{"compound": "ordered Mg0.2Zn0.8O(110) surface", "space_group": "Cmc21", "method": "r²SCAN", "surface energy γ [J m⁻²]": 1.20}
{"compound": "HfIn31Te16S32(10-1) surface", "space_group": "P1", "method": "r2SCAN+rVV10", "surface energy γ [J m⁻²]": 0.50}
{"compound": "hcp Ba(10-10) surface", "method": "r²SCAN", "surface energy γ [J m⁻²]": 0.34}
{"compound": "Pd2BaAs2(112) surface", "space_group": "P4/mmm", "method": "r²SCAN", "surface energy γ [J m⁻²]": 0.75}
{"compound": "Cu2BaGeS4(10-13) surface", "space_group": "P3121", "method": "r²SCAN", "remark": "may be polar", "surface energy γ [J m⁻²]": 0.59}
{"compound": "Rh16Pt7Cu", "space_group": "Cm", "system": "(021) surface", "method": "r²SCAN", "surface energy γ [J m⁻²]": 2.39}
{"compound": "CuK3S2(21-31) surface", "space_group": "R-3c", "method": "r²SCAN", "remark": "may be polar", "surface energy γ [J m⁻²]": 0.37}
{"compound": "Mg4Cu8Ge4AsTe15(100) surface", "space_group": "Cm", "method": "r²SCAN", "surface energy γ [J m⁻²]": 0.35}